1. Na2CdSiSeS3 in Cm: PET-OMAD-S (machine-learned potential) Hill shear modulus 15.53 GPa, Young's modulus (Voigt–Reuss–Hill average) 40.29 GPa, highest phonon frequency at q = 0 for the cell used in the calculation 489.3 1/cm, formation energy referenced to the I-42m phases of Na2CdSiSe4 and Na2CdSiS4 3.241 meV atom⁻¹, ν (Hill average) 0.297, aggregate compressional wave velocity V_P 3.885 km s⁻¹